First-principles data

We ran r2SCAN on a Ga atom (bonded to 4 O; 3.63 Å from the defect) at an O vacancy holding one H (charge +1; as H on metal; the missing O was bonded to 2 Ga; nearest metals Ga at 1.8 Å, Ga at 2.0 Å, Ga at 2.7 Å, In at 3.3 Å and In at 3.6 Å) in amorphous indium gallium oxide with an atomic In:Ga ratio of 1:2 (remark: such values missed their lab check; a learned potential made the glass) and found that its NQCC C_Q for Ga-71 is 20.4 MHz and its η (EFG) is 0.47. When the B-Se pair (BSi–SeSi) in diamond cubic elemental silicon (Fd-3m, No. 227) (lowest-energy configuration for each charge state) is calculated with DD-r2SCAN, the algebraically smallest eigenvalue of Pij, the elastic dipole tensor, in the 0 charge state (positive if the crystal expands) is -8.0 eV, the intermediate eigenvalue of the elastic dipole tensor in charge state 0 (positive for lattice expansion) is -8.0 eV and the P1 in the 0 charge state (elastic dipole principal values ordered P1 ≥ P2 ≥ P3, positive for dilatation of the crystal) is -4.4 eV. We ran CCSD(T)//ωB97X-D3(BJ) on the gas-phase dissociation ScCl3(OMe2) → ScCl3 + Me2O (remark: not checked against measurements) and found that its D_0 is 1.66 eV. We ran HSE06 on a Rh atom occupying a Si lattice site (RhSi) in 4H-carborundum (P6_3mc, No. 186) (4H polytype, charge -2, spin 3/2, on the hexagonal site of Si, about C3v symmetry, nucleus: Si with 4 C at 1.82 to 1.91 Å, 3.09 Å from the atom with the most spin, mean of 3 alike) (remark: the isotropic part lacks core polarization) and found that its isotropic ²⁹Si hyperfine parameter A_iso is -6.10 MHz and its ²⁹Si anisotropic hyperfine parameter b (with A∥ = a + 2b) is 0.36 MHz. When zinc interstitial near the heterointerface of an amorphous HfO2 film on amorphous InGaZn4O7 (7.1 Å into the amorphous InGaZn4O7 from interface 2, bonded to 4 O + 1 Zn at charge +2, Fermi level at the VBM of amorphous InGaZn4O7, against hcp Zn) is calculated with r2SCAN (remark: one site in one model; not checked against measurements), the defect formation energy in charge state +2 is -3.22 eV. When a loss peak (mostly the O-H stretch of hydrogen-bonded OH bonded to Si) in the infrared difference spectrum (after less before, reacting groups only, field normal to the surface, 20 cm-1 line width) of the step O-Ru(EtCp)* + N2H4 → O-Ru(NHNH2)* + EtCpH (earlier: Ru(EtCp)(dmpd) binds at O-H and loses dmpd as Hdmpd; dmpd = 2,4-dimethylpentadienyl) on hydroxylated α-cristobalite SiO2(101) (single silanols, 4.9 OH/nm²) (slab model with a cell area of 1.6 nm²) is calculated with r2SCAN+rVV10 (remark: such values missed their lab check in r2SCAN+rVV10; the product may have lower forms), the harmonic vibrational frequency is 3523 cm⁻¹. When oxidation of the Si-H bond of SiH(NH2)2-H (H-rich nitride or polysilazane cluster model) by H2O2(aq) (3 more waters included explicitly, 1 mol dm⁻³ etchant, oxidation proceeds stepwise) is calculated with ωB97M-V/SMD//B3LYP-D4 (remark: this method missed its lab check; the change with temperature is unreliable), the ΔG‡ at 80 °C (maximum rise in G from the reactants or any prior minimum) is 77.7 kJ mol⁻¹ and the log10 k (Eyring, per bond, k in s⁻¹, 80 °C, 1 M etchant) is 1.4. When the (7 -1 1)-oriented surface of platinum (Pt) (Fm-3m, No. 225) (miscut from (100), without reconstruction) is calculated with LDA on rescaled PBEsol geometries (remark: not checked against measurements), the surface formation energy is 2.39 J m⁻². We ran B3LYP-D4/C-PCM on the third transition state in the aqueous cleavage of the Si-N bond of Si(OH)3-NHSi(NH2)3 (a cluster model of silicon nitride) by HF with H3O⁺ (3 further explicit waters, etchant at 1 mol/L, its parts already together, associative path; at this point: Si-N breaks) and found that its Si-N bond distance (bond to the leaving group) is 2.330 Å and its imaginary frequency (absolute value) is 136 cm⁻¹. When the F-43m InSb host with silicon incorporated at 3.12% of the antimony lattice positions (4.5×10²⁰ cm⁻³) (regular array of uncharged dopant atoms, r2SCAN+rVV10-optimized cell of the undoped host, spin-orbit effects omitted) is calculated with TASK on r2SCAN geometries (remark: the same calculation in HSE06 missed its lab check), the computed band-gap change ΔEg for jellium hole doping of the pure host to the same carrier concentration is 0.003 eV, the increase in the optical gap ΔEg,opt (undoped host, equal hole density in jellium) is 0.410 eV, the m*h,opt of the undoped host at matched carrier density with jellium compensation is 0.364 m₀ and the unscreened plasma energy of the undoped host at the same hole concentration with a jellium background is 1.31 eV. We ran HISS + one-dimensional multiphonon theory with HSE06 coupling on a Cl atom occupying an O lattice site (ClO) in alpha-aluminum(III) oxide (R-3c, No. 167) (net spin moment: 1 μB for charge 0, 0 μB for charge -1) (remark: one charge is never the lowest (negative U); near or past the s-wave limit, so it only shows fast capture; such values missed their lab check badly, and real capture can be far faster) and found that its direct multiphonon electron capture cross-section at 300 K, charge state 0 is 8.3e-14 cm². When the reaction AsH3(g) + Cl* → AsH2* + HCl(g) (exchange with a surface group; the molecule's H atom bonds to the surface group's Cl atom, and the rest of the molecule stays on the surface) at a surface Ga atom on otherwise pristine mixed-dimer GaP(001)(2×4) (H* on a neighboring P, 2.36 nm² periodic cell) is calculated with transition-state theory on r2SCAN+rVV10 (remark: not checked against measurements; the barrier may be largely the molecule's release from another site; the products lie above the transition state), the decadic logarithm of the rate of passage over the barrier (s⁻¹ per empty site) starting from gas at 1 Torr and 400 °C is -0.7, the decadic logarithm of the rate of passage over the barrier (s⁻¹ per empty site) starting from gas at 1 Torr and 550 °C is -0.2, the decadic logarithm of the rate of passage over the barrier (s⁻¹ per empty site) starting from gas at 1 Torr and 700 °C is 0.3, the log10 of the rate constant (s⁻¹) for reaction from the adsorbed state at 400 °C is 3.4, the log10 of the rate constant (s⁻¹) for reaction from the adsorbed state at 550 °C is 4.9 and the log10 of the rate constant (s⁻¹) for reaction from the adsorbed state at 700 °C is 6.0. When the gas-phase ligand exchange Ti(N(CH3)2)2Cl2 + SiH3N(CH3)2 → Ti(N(CH3)2)3Cl + SiH3Cl is calculated with ωB97M-V//ωB97X-D3(BJ) (remark: not checked against measurements), the 298 K activation enthalpy for the singlet channel measured from the separated-reactant asymptote is 51.7 kJ mol⁻¹. We ran rev-vdW-DF2 on Nb_Pd in free-standing monolayer penta-PdSe2 (remark: not checked against measurements) and found that its formation energy when neutral (from bcc Nb and fcc Pd) is 0.48 eV. We ran r2SCAN on r2SCAN+rVV10 geometries on an unsupported 8-cation-layer (101) slab cleaved from ferroelectric o-Hf0.5Zr0.5O2 (Pca21) (polar c axis, alternate Hf and Zr layers, O-rich positive face and O-poor negative face, 1 O²⁻ added and 1 O²⁻ removed respectively per 37 Å² cell) (remark: not checked against measurements; includes the effect of the field from its faces' net charge; the bare film is only metastable; it may have no barrier to the lower form; only metastable) and found that its per-pair energy of adding charges to the surfaces of the bare film (negative means energetically favourable) is 0.607 eV. We ran detailed balance with unit sticking on RPBE//rev-vdW-DF2 on AlCl* on Al/Cu-terminated η2-CuAl(001), Miller indices in the b < c < a setting (remark: the same calculation in rev-vdW-DF2 missed its lab check on binding energies) and found that its log10 of the desorption rate constant in s⁻¹ at 200 °C is 1.7, its log10 of the desorption rate constant in s⁻¹ at 300 °C is 4.2 and its log10 of the desorption rate constant in s⁻¹ at 400 °C is 5.9.